{"formula": "LuH2Br", "sg": "R-3m", "xc": "DFT-LDA", "electron effective mass [m₀]": 0.53}
{"formula": "ScInNb₂O₈", "sg": "P2", "xc": "DFT (PBEsol)", "electron effective mass [m₀]": 1.82}
{"formula": "Al₆P₄AsSb", "sg": "P3m1", "xc": "TASK", "electron effective mass [m₀]": 0.37}
{"formula": "VSbO₅", "sg": "C2/c", "xc": "LDA+U", "electron effective mass [m₀]": 1.65}
{"formula": "Ag₂TiF₆", "sg": "P3̄1m", "xc": "TASK", "remark": "doubtful", "electron effective mass [m₀]": 6.30}
{"formula": "CaCdOSe", "sg": "P6₃mc", "xc": "r2SCAN+rVV10", "electron effective mass [m₀]": 0.23}
{"formula": "Ga₄PAs₂Sb", "sg": "Pmm2", "xc": "r2SCAN meta-GGA", "remark": "doubtful", "electron effective mass [m₀]": 0.06}
{"formula": "GaSbSSe₃", "sg": "P1", "xc": "r2SCAN meta-GGA", "electron effective mass [m₀]": 0.75}
{"formula": "Pb₃S₂BrCl", "sg": "Cm", "xc": "rSCAN", "electron effective mass [m₀]": 0.34}
{"formula": "SnZnO₂", "sg": "P6₃mc", "xc": "r2SCAN meta-GGA", "electron effective mass [m₀]": 0.45}
{"formula": "In₂Ga₂As₃Sb", "sg": "Cmm2", "xc": "HSE06 hybrid DFT", "electron effective mass [m₀]": 0.03}
{"formula": "Pb₄SnS₄Se", "sg": "R3m", "xc": "r2SCAN meta-GGA", "remark": "doubtful", "electron effective mass [m₀]": 0.15}